The reaction Zr(HCOO)3* + F* + HCOOH(g) → Zr(HCOO)4* + HF(g) at the added Zr atom (originally bonded to 6 F) on β-ZrF4(100) bearing one additional ZrF4 unit (1.54 nm² cell) was studied in HSE06-D3(BJ)//r2SCAN+rVV10 (remark: not checked against measurements), where its reaction energy of the ligand's uptake equals 0.15 eV.